{"compound": "amorphous InGaZnO4", "system": "O atom (bonded to 1 In, 1 Ga and 2 Zn; 3.22 Å from the defect) at an O vacancy (charge +2; the missing O was bonded to 1 In, 1 Ga and 1 Zn; nearest metals In at 2.1 Å, Zn at 2.2 Å, Ga at 2.4 Å, Zn at 2.9 Å and Zn at 3.0 Å)", "method": "LAK on r²SCAN geometries", "remark": "such values missed their lab check; a learned potential made the glass", "¹⁷O quadrupolar coupling constant C_Q [MHz]": 2.55}